Bi6Pb3Sr3Te16 [R-3m] by r²SCAN+rVV10 => net spin moment 0.0 μB per atom
AlCoGe2Te6 [R3] by r²SCAN+rVV10 => crystallographic density D_x 5.99 g/cm^3, signed distance to the hull of all other phases (positive above) 25 meV per atom, cohesive energy 3.38 eV atom⁻¹
NaPd2Si2 [I4/mmm] by r²SCAN => ΔE_f -0.5 eV atom⁻¹
ZrMoC2 [P63/mmc], (20-21) surface by r²SCAN => surface formation energy 2.8 J/m^2
Au4Ba2K [I-42d] by r²SCAN => compression modulus 29 GPa
CrMoO6 [P21/c] by r²SCAN+rVV10 => net spin moment 0.0 μB per atom
FeSiZr [Pnma] by r²SCAN => crystallographic density D_x 6.29 g/cm^3, signed distance to the hull of all other phases (positive above) -37 meV per atom, cohesive energy 5.71 eV atom⁻¹, DOS at the Fermi level 0.25 per eV per atom
As11Bi5O23 [P1] by r²SCAN => mean atomic volume 16 Å³ per atom